Task: estimate the optB88-vdW//r2SCAN+rVV10 result for the reaction O-H* + MoCl5 → O-MoCl4* + HCl at a full inhibitor layer of trimethoxy(phenyl)silane (bound by SiPh(OMe)3 + H* → SiC8H11O2* + CH4O; 2.1 per nm²) on a-SiO2 (4.1 OH/nm²) (1.45 nm² periodic slab model) (remark: not checked against measurements; one patch of a glass that a learned potential made; the slab has a lower form).
Answer: reaction energy (from the separated reactants to the separated products) 0.30 eV

Task: estimate the DFT (r2SCAN) result for an O atom (bonded to 1 In and 2 Ga; 2.71 Å from the defect) at interstitial H (charge -1; as a hydroxyl; nearest metals Ga at 2.2 Å, Zn at 2.4 Å, Ga at 2.4 Å, In at 2.9 Å and Ga at 3.0 Å) in InGaZnO4 in the amorphous phase (remark: such values missed their lab check; a learned potential made the glass; metals trap two of the electrons, and in HSE06 such forms are almost never as stable as charge +1; includes a lasting rearrangement of the glass).
Answer: quadrupole coupling C_Q of ¹⁷O 4.32 MHz and field-gradient asymmetry η 0.41